MgZnO2(Pmc21):F_O 6.25%, 2.6×10²¹ cm⁻³, ordered alloy, periodic array of neutral dopants, site beside 2 Mg and 2 Zn, at the undoped r2SCAN lattice, site symmetry m, no spin-orbit coupling
functional: HSE06 on r2SCAN geometries
remark: this method missed its lab check; another form is close in energy, and other methods may prefer it
optical bandgap increase with EF raised rigidly in the undoped host bands to give the same electron count: 1.617 eV
optical effective mass m*_opt from rigidly filling the undoped host's conduction band with as many electrons: 0.575 m_0
unscreened intraband plasma energy ħω_p of the dopant-free host with the Fermi level rigidly shifted to the same electron density: 2.52 eV

In-substituted Si3Ge (P-4m2, 0.521% of Si atoms replaced, dopant density 1.9×10²⁰ cm⁻³), ordered (non-random) alloy, ordered array of neutral dopants, site adjacent to 2 Si and 2 Ge atoms, undoped-host r2SCAN cell, site point group C2v, SOC off
functional: TASK on r2SCAN geometries
remark: the same calculation in HSE06 missed its lab check; another form is close in energy, and other methods may prefer it; the mass is rough, as the band is strongly mixed
optical m* for p-type carriers: 0.311 m_0
ħω_p: 0.915 eV

aqueous cleavage of the Hf-N bond of Hf(NH2)3-NHHf(NH2)3 (a cluster model of a nitrogen-rich nitride of Hf) by OH⁻, hydrolytic pathway, 1 M etchant, 3 added explicit waters
functional: ωB97M-V/SMD//B3LYP-D4
remark: this method missed its lab check; includes the metal's uptake of water; the metal may hold too few waters; forms with a further bridge, which can be much lower, were left out
electronic energy ΔE of the prereaction complex referenced to the free reactants: -463.0 kJ/mol
electronic barrier to Hf–N bond scission measured from the separated reactants: -413.7 kJ/mol

monoclinic Ga2O3, Be_Ga–Li_i center, charge +1, spin 1/2, on the Ga site with 4 O at a mean 1.84 Å, about Cs symmetry, nucleus: Ga with 4 O at 1.82 to 1.89 Å, 4.25 Å from the atom with the most spin, mean of 2 alike
functional: r2SCAN on HSE06 geometries
CQ(⁶⁹Ga): 19.9 MHz
spin density integrated over the atom's Voronoi cell: 0.001 electrons

association complex formed by Al(CH3)2Cl and SiCl(CH3)3 in the gas phase before they exchange ligands to yield Al(CH3)Cl2 and Si(CH3)4, in the singlet electronic state
functional: r2SCAN-D4//ωB97X-D3(BJ)
remark: not checked against measurements
ΔH_298 with respect to the isolated reactants: -46.8 kJ/mol

low-density non-crystalline SiO2, reaction Si-O + HCl → Si-Cl + H-O of one molecule with one Si-O bond, representative scissile bond of 1.62 Å, attacked Si center 4-fold coordinated by O, departing O 2-fold by Si with a bond angle of 129°
functional: rev-vdW-DF2 on r2SCAN+rVV10 geometries
remark: not checked against measurements; the glass is a bond-switching model
initial-state energy (molecule next to the bond) referenced to the free gas and the bare glass: -0.23 eV

amorphous AlOF model, ligand transfer F* + BBr3 → Br* + BFBr2, which hands Br to a top Al atom (originally bonded to 4 F and 2 O), 1.39 nm² surface cell
functional: r2SCAN+rVV10
remark: not checked against measurements; includes a rearrangement after desorption; one site of one small amorphous model; the starting site has a lower form
product desorption energy: -0.31 eV

orthorhombic YF3, Br_F, Wyckoff position 4c, coordinated by 3 Y and 8 F at 2.63 Å on average
functional: r²SCAN
number of unpaired electrons in the +4 charge state: 0.0
number of unpaired electrons in the +2 charge state: 0.0
number of unpaired electrons in the +1 charge state: 1
number of unpaired electrons in the 0 charge state: 0.0
number of unpaired electrons in the -3 charge state: 1
number of unpaired electrons in the -4 charge state: 0.0

a Si vacancy near the interface of nitrided SiO2 on the polar faces of 4H-SiC, 1.3 Å into the 4H-SiC from interface 2, the C face, (000-1), of 4H-SiC against nitrided SiO2, at a site bonded to 2 C + 2 N, Fermi level at the VBM of 4H-SiC, against Si
functional: r²SCAN
remark: one site in one model; the defect moves or rebonds away from this site; includes a wider rearrangement of the stack; not converged with the cell's size; not checked against measurements
defect formation energy in charge state +2: 2.41 eV
defect formation energy in charge state +1: 3.64 eV

w-AlN(0001) capacitor (Pt(111) electrodes, shorted, V = 0), 8 cation planes thick, fcc Pt strained to fit the film, abrupt single-domain model, with 1/3 N removed and 1/3 O added for each outermost cation at its top interface, polarized toward the top interface
functional: RPBE on r2SCAN+rVV10 geometries
remark: the same calculation in HSE06 missed its lab check; an electrode reconstructed
electron barrier height for polarization directed away from the interface: 3.04 eV
EC − EF at the interface that the polarisation points towards: 2.29 eV
hole barrier height for polarization directed away from the interface: 1.28 eV
depth of the valence-band maximum below the electrode Fermi level (P toward the interface): 2.02 eV

the gas-phase oxidative addition Co(CH2CHCH2)(CO)2 + CH3OH → CoH(CH2CHCH2)(CH3O)(CO)2
functional: transition-state theory with Eckart tunneling on PW6B95-D3(BJ)//ωB97X-D3(BJ)
remark: the same calculation in ωB97M-V missed its lab check on rates; may be far slower at low pressure
common logarithm of the high-pressure limiting rate coefficient in cm³ molecule⁻¹ s⁻¹ at 100 °C: -34.9
common logarithm of the high-pressure limiting rate coefficient in cm³ molecule⁻¹ s⁻¹ at 200 °C: -30.7
common logarithm of the high-pressure limiting rate coefficient in cm³ molecule⁻¹ s⁻¹ at 300 °C: -27.9
common logarithm of the high-pressure limiting rate coefficient in cm³ molecule⁻¹ s⁻¹ at 400 °C: -25.9

lattice diffusion of P in fcc Ir
functional: RPBE
remark: the same calculation in r2SCAN missed its lab check
Q (formation + migration): 2.06 eV

diamond (Fd-3m) with Si on 1.56% of the C sites (2.8×10²¹ cm⁻³), periodic array of neutral dopants, at the undoped r2SCAN lattice, no spin-orbit coupling
functional: LAK on r2SCAN geometries
remark: not checked against measurements
root-mean-square matrix element for electron scattering by dopants, multiplied by the cell volume, at wavevector transfer 0.88 Å⁻¹ and 0.00 eV from the band edge: 25 eV Å³

one NH3 molecule on free-standing monolayer h-BN with a 13-atom hole (the three rings about one B) whose 9 rim atoms each carry one H, at the equilibrium physisorption geometry
functional: HSE06-D3(BJ) on r2SCAN+rVV10 geometries
computed Eg at Γ (92-atom periodic sheet): 5.44 eV

[Zr(C2H4NO2)(C2H5NO2)(OH)(H2O)3]²⁺ complex in water, pentagonal bipyramidal, singlet, ligand bound by 1 amine N and 2 carboxyl O, protonated at amine N; ligand, in any protonation state: glycinate
functional: ωB97M-V/SMD//B3LYP-D4 with no outer waters
partial charge on Zr from IAO population analysis: 1.76 e
q_IAO(C2H4NO2 ligand): -0.36 e
q_IAO(C2H5NO2 ligand): 0.39 e
average IAO charge per water ligand: 0.18 e
IAO charge on the hydroxide ligand: -0.33 e
charge of the most positive hydrogen atom in the intrinsic atomic orbital basis: 0.447 e

AlH3(N(CH3)3) adsorbed on Al/Cu-terminated η2-CuAl(001) (axes b < c < a)
functional: rev-vdW-DF2
remark: this method missed its lab check on binding energies
harmonic-oscillator adsorption free energy at 10 Pa, 200 °C: -0.76 eV
harmonic-oscillator adsorption free energy at 10 Pa, 300 °C: -0.48 eV
harmonic-oscillator adsorption free energy at 10 Pa, 400 °C: -0.20 eV